Simulation summary

r2SCAN meta-GGA predicts that AuCd (P6/mmm) has a theoretical VBM–CBM gap of 0.00 eV.